First-principles data

- amorphous Ga-Zn oxide (Ga:Zn = 2:1), Ga atom (bonded to 4 O; 3.51 Å from the defect) at an O vacancy holding one H (charge +1; as H on metal; the missing O was bonded to 3 Ga; nearest metals Ga at 1.6 Å, Ga at 2.7 Å, Ga at 3.2 Å, Ga at 3.4 Å and Zn at 3.4 Å): HSE06 on r2SCAN geometries (remark: such values missed their lab check; a learned potential made the glass) C_Q(⁷¹Ga) -24.8 MHz